We ran PBE0 on the (001) surface of Ca2VN3 (C2/c) (11.5 Å film) and found that its theoretical minimum direct band gap is 3.452 eV.

We ran WC on a ClK(001) slab (9.4-Å-thick slab) and found that its theoretical minimum direct band gap is 5.150 eV. When bulk ClK (NaCl type, Fm-3m) is measured, the band gap is 8.5 eV.

When a neutral sulfur vacancy defect (v_S) in a sheet of GeS (supercell of 32 atoms) is calculated with DFT-PBE, the vertical distance between the top and bottom atoms is 2.591 Å, the average displacement of first-nearest-neighbor atoms away from the defect site is -0.401 Å and the maximum displacement of a host atom from its unrelaxed position is 0.558 Å.

When a LiZn3(0001) slab (No. 194) (8.6-Å-thick slab) is calculated with MACE-MPA-0 (machine-learned potential), the surface energy per unit area is 0.72 J/m2.